{"formula": "monoclinic HfO2", "case": "Pd incorporated on the Hf sublattice, net spin 1 μB at charge -3 and 0 μB at charge -4", "xc": "HISS", "remark": "it has rearranged away from the named sites; a lower electronic state was found; one vibration describes it poorly; such barriers missed their lab check, and real ones can be far lower", "classical capture barrier from the configuration-coordinate curves (electron capture at charge -3) [eV]": 0.87, "Marcus capture barrier (electron capture at charge -3) [eV]": 0.20}
{"formula": "4H-SiC", "case": "Se incorporated on the C sublattice, on the hexagonal site of C, net spin 1 μB at charge +1 and 0 μB at charge 0", "xc": "r2SCAN", "remark": "such barriers missed their lab check, and real ones can be far lower", "classical capture barrier from the configuration-coordinate curves (electron capture at charge +1) [eV]": 0.00, "Marcus capture barrier (electron capture at charge +1) [eV]": 0.01, "classical capture barrier from the configuration-coordinate curves (hole capture at charge 0) [eV]": 1.50, "Marcus capture barrier (hole capture at charge 0) [eV]": 2.47}
{"formula": "β-Si3N4", "sg": "P63/m", "case": "C on Si's site next to interstitial H, net spin 1 μB at charge -2 and 0 μB at charge -3, in a metastable form at charge -3", "xc": "DD-r²SCAN", "remark": "it has rearranged away from the named sites; one charge is never the lowest (negative U); from an extrapolated curve; such barriers missed their lab check, and real ones can be far lower", "classical capture barrier from the configuration-coordinate curves (hole capture at charge -3) [eV]": 2.31}